Computed values

Q: What does DFT (PBEsol) give for the (001) surface of BaPdZn2 (Cmcm) (11.3 Å film)?
A: The density of electronic states g(E) within roughly 0.2 eV on either side of the Fermi level is 0.498 states/eV per atom.